DFT results

compound & symmetry & system & theory & remark & result \\
\hline
N(CH₃)₂ adlayer on the Sc/Si-terminated ScSi(010) surface (c < a < b) & - & supercell area of 1.16 nm² & rev-vdW-DF2 & - & work function at a coverage of 3.4 per nm² 3.12 eV; mean Bader charge per adsorbate at 3.4 per nm² -0.75 e; work function at a coverage of 5.2 per nm² 3.65 eV; mean Bader charge per adsorbate at 5.2 per nm² -0.60 e \\
La-substituted Al₀.₆₇Sc₀.₃₃N in the layered hexagonal phase, kept flat, with La at 16.7% cation-site occupancy & - & zero stress, one Al₂₄Sc₁₆La₈N₄₈ special quasirandom structure (SQS) & HSE06 on r2SCAN+rVV10 geometries & not checked against measurements & energy relative to the wurtzite phase 147.0 meV per formula unit \\
amorphous In-Zn oxide (In:Zn = 2:1) & - & O atom (neighbours In at 2.16 Å (which has 4 O), In at 2.23 Å (6 O), In at 2.32 Å (6 O), In at 2.34 Å (6 O); 4.51 Å from the defect) at an O vacancy holding one H (charge 0; as H on metal; the missing O was bonded to 4 In; nearest metals In at 2.0 Å, In at 2.2 Å, In at 2.2 Å, In at 2.7 Å and Zn at 3.6 Å) & DFT-r2SCAN & a learned potential made the glass; it may ionize in a larger cell; this form is never the stable one in HSE06 & site-projected s spin magnetisation (PAW sphere) 0.006 electrons; spin-up minus spin-down p occupancy of the atom's PAW sphere 0.067 electrons \\
amorphous indium zinc oxide with an atomic In:Zn ratio of 1:1 & - & O atom (bonded to 4 In; 3.59 Å from the defect) at an O vacancy (charge +2; the missing O was bonded to 3 In; nearest metals In at 1.9 Å, In at 2.1 Å, In at 2.6 Å, Zn at 2.9 Å and Zn at 3.3 Å) & DFT-r2SCAN & not checked against measurements; a learned potential made the glass; without the cell's charged background, about 0.2 eV higher per unit of positive charge; with the core hole its sign may differ & initial-state oxygen 1s core-electron binding energy minus its mean value in the film without defects 0.57 eV; initial-state contribution to the O 1s binding energy shift, referenced to the same atom with no defect present -0.07 eV \\
Ir(111)-(2×2)-O (θ = 1/4, fcc sites) & - & P atom (bonded to 3 H, and to Ir of the surface) of intact adsorbed PH3, coverage = 0.98/nm2 & RPBE ΔSCF on r2SCAN+rVV10 geometries & not checked against measurements; at best metastable, as a reacted form is lower & work-function-corrected P 2p3/2 binding energy shift vs. P with 3 bonded H neighbours in PH₃ vapour (Φ of the adsorbate-free surface added) -0.88 eV \\
Mg-substituted m-phase HfO₂ (P21/c) with a Mg cation fraction of 9.38% and a compensating O-vacancy fraction of 4.69% & - & zero stress, one Hf₂₉Mg₃O₆₁ special quasirandom structure (SQS) & DFT-HSE06 & not checked against measurements & calculated energy band gap (counting any defect levels) 5.3 eV \\
interstitial H in amorphous In-Ga-Zn-O with an In:Ga:Zn atomic ratio of 2:1:2 & - & - & HISS & a learned potential made the glass; not checked against measurements; some of its traps are shallow in r2SCAN, and may ionise in a larger cell & std. dev. across sites of the relative energy of OH with two neighboring trapped electrons vs. the hydride (charge -1) 0.37 eV \\
an isolated pair of neutral Cl and Bi atoms & - & lowest electronic state found, the interaction energy over the bare nuclei's repulsion & scalar-relativistic r2SCAN & not checked against measurements; lacks spin-orbit coupling, which matters here & interatomic screening function at 1.6 Å separation 0.00109; interatomic screening function at 1.8 Å separation 0.000330; interatomic screening function at 2 Å separation -8.04e-05; interatomic screening function at 2.2 Å separation -0.000284 \\
ferroelectric orthorhombic hafnium dioxide & - & substitutional magnesium impurity at the hafnium site (Mg_{Hf}) & DFT-HSE06 & a charge may not be stable & maximum stable charge state 1 e; lowest stable charge state q -2 e \\
gaseous Pt(HCOO)(CH3)3 & - & - & ωB97X-D3(BJ) & - & permanent electric dipole moment (μ) 1.46 D \\
third intermediate in the aqueous cleavage of the Si-N bond of Si(NH2)2F-NHSiH3 (a cluster model of silicon nitride) by water & - & 3 further explicit waters, in pure water, associative path; at this point: adduct & ωB97M-V/SMD//B3LYP-D4 & - & Si-N Wiberg bond order (bond to the leaving group) 0.46; central Si atomic charge (IAO) 1.82 e; IAO charge on the leaving N -0.95 e; Wiberg bond index of the newly formed Si–O bond 0.80 \\
a-SiO₂ with a surface OH coverage of 4.1 per nm² & - & reaction O-H* + Zr(NMe2)4 → O-Zr(NMe2)3* + HNMe2 (Zr(NMe2)4 = tetrakis(dimethylamido)zirconium) at a full inhibitor layer of (dimethylamino)trimethylsilane (bound by SiMe3(NMe2) + H* → SiC3H9* + C2H7N; 2.8 per nm²), less one molecule per cell,, surface cell area 1.45 nm² & optB88-vdW//r2SCAN+rVV10 & not checked against measurements; from a constrained structure, not a true saddle; one patch of a glass that a learned potential made; the slab has a lower form & apparent barrier (transition state vs. separated reactants) -0.81 eV; activation barrier from the adsorbed state 0.24 eV \\
carbon-doped oxide (SiCOH) with two CH3 for every three Si (amorphous Si₂₇C₁₈O₄₅H₅₄ model) & - & reaction Si-O + HF → Si-F + H-O of one molecule with one Si-O bond, selected typical bond: 1.63 Å, target Si coordination: 3 O and 1 C, leaving O coordination: 2 Si, bond angle at that O: 148°, reported for the transition state & r2SCAN+rVV10 & the glass is a bond-switching model; the highest of 2 saddles & imaginary frequency ν‡ with the rest of the glass network frozen 171 cm⁻¹; Si–O distance for the scissile bond (attacked to departing atom) 1.79 angstrom; distance between the attacked Si and the F of the molecule 2.00 angstrom; distance between the F of the molecule and the transferred H 1.33 angstrom; distance d(O–H) between the leaving and transferred atoms 1.07 angstrom \\
aqueous conversion of [Cu(CHN4)(H2O)4]⁺ (square pyramidal, doublet, ligand bound by 1 ring N) to [Cu(CHN4)(H2O)3]⁺ (square planar, doublet, ligand bound by 1 ring N) & - & balanced by liquid water; ligand, in any protonation state: tetrazolate & LC-ωPBE-D3(BJ)/SMD//B3LYP-D4 with no outer waters & not checked against measurements & standard Gibbs energy change (ΔG°, 25 °C) 10.2 kJ/mol \\
zinc-blende cadmium(II) sulfide & F-43m, #216 & molybdenum interstitial defect (Moᵢ) & DD-RSH-CAM & - & nearest-neighbor Mo-S distance (charge state +4) 2.30 angstrom; nearest-neighbor Mo-S distance (charge state +3) 2.62 angstrom; nearest-neighbor Mo-S distance (charge state +2) 2.60 angstrom; nearest-neighbor Mo-S distance (charge state +1) 2.50 angstrom \\
gas-phase reaction SbCl2(NiPr2) → SbCl2 + NiPr2 & - & - & ωB97M-V//PBE0-D3(BJ) & not checked against measurements & bond strength as the dissociation enthalpy at T = 298 K 232.0 kJ/mol; ΔG_rxn at 298 K and 1 bar 173 kJ/mol; ΔG_rxn at 500 K and 1 bar 131 kJ/mol; ΔG_rxn at 700 K and 1 bar 90 kJ/mol \\
transition state of the gas-phase oxygen transfer WO3 + CO → WO2 + CO2 & - & singlet channel, step 1 out of 2 & ωB97X-D3(BJ) & - & magnitude of ν_imag 370 cm⁻¹; W···C separation in the additional bonding contact between the reactants 2.08 angstrom; Mayer bond order of the additional W–C bond between the two reactants 0.83; Hirshfeld fragment charge (first reactant) -0.06 e \\
Si-O bond-breaking reaction of water with the borosilicate glass model SiF₃-OB(OH)₂ in aqueous solution (aided by H₃PO₄) & - & explicit solvation by 3 further H2O, 1 mol dm⁻³ etchant, by an associative mechanism & ωB97M-V/C-PCM//B3LYP-D4 & this method missed its lab check & Gibbs free energy of the reactant complex relative to the separated reactants at 25 °C 22.0 kJ/mol; ΔG of TS1 for Si-O bond formation at 25 °C with respect to the separate reactants 37.3 kJ/mol; G_rel of the 1st intermediate (adduct, T = 25 °C, referenced to separated reactants) 27.0 kJ/mol; Gibbs free energy change from the separated reactants to the second intermediate, an adduct, at 25 °C 12.7 kJ/mol; Gibbs energy ΔG at 25 °C of the third intermediate (an adduct) referenced to infinitely separated reactants 56.6 kJ/mol; Gibbs free energy of the fourth transition state (Si-O bond cleavage) relative to the separated reactants at 25 °C 57.7 kJ/mol \\
amorphous InGaZnO₄ with a low mass density of 4.75 g cm⁻³ & - & Zn atom (bonded to 4 O; 3.76 Å from the defect) at an O vacancy (charge 0; the missing O was bonded to 2 In and 1 Ga; nearest metals Ga at 1.4 Å, In at 1.7 Å, In at 2.3 Å, Ga at 3.3 Å and Zn at 3.8 Å) & LAK on r2SCAN geometries & such values missed their lab check; a learned potential made the glass & zinc-67 quadrupolar coupling C_Q -27.0 MHz \\
metallic rhodium & Fm-3m, #225 & argon at a substitutional site (Ar_{Rh}) & LAK + defect scattering theory & - & residual resistivity per atomic percent in the dilute limit 3.87 μΩ cm per at.% \\
A-lanthanum(III) oxide & - & diffusion of interstitial nickel, path: the lowest for long-range travel within one plane, charge 0 & DFT-HSE06 & not checked against measurements & migration barrier 0.77 eV; pressure derivative of the migration barrier, dE_m/dP -4.7 Å³; strain derivative of the migration barrier for biaxial strain in the (001) plane (tensile positive) 156 meV/%; lower limit over orientations of the slope of hopping barrier versus tensile strain, uniaxial loading along [100] -7 meV/%; (∂Em/∂ε)_max over orientations, uniaxial stress along [100], tension positive 61 meV/% \\
bare W(110) versus amorphous SiO2 with 4.1 OH per nm² & - & initial uptake of triisobutylaluminium with no inhibitor, precursor at 10 Pa & transition-state theory on rev-vdW-DF2//r2SCAN+rVV10 (no better than guessing on published processes) & this method missed its lab check on sticking probabilities; first steps on ideal surfaces, not a film's selectivity; one patch of a glass that a learned potential made; the slab has a lower form; this approach missed its lab check on selectivity; uptake on W(110) may be too high & log10 uptake rate on W(110) minus log10 uptake rate on SiO₂ at 150 °C 0.0; log10 uptake rate on W(110) minus log10 uptake rate on SiO₂ at 250 °C 0.0; log10 uptake rate on W(110) minus log10 uptake rate on SiO₂ at 350 °C 0.4 \\
gas-phase dissociation MoO2EtCl⁻ → Mo(O)EtCl + O⁻ & - & - & ωB97M-V//ωB97X-D3(BJ) & not checked against measurements; unsure, as CCSD(T) disagrees; a ground state's spin is unsure & ΔE of dissociation at 0 K 6.97 eV \\
Al(CH₃CH(CH₂)CH₃)F* on Al/Ni-terminated NiAl(110) & - & - & rev-vdW-DF2 & - & Bader net charge Q_ads 0.25 e; work function change upon adsorption at one adsorbate per 0.94 nm² -0.28 eV; highest harmonic vibrational frequency of the adsorbate 3000 cm⁻¹ \\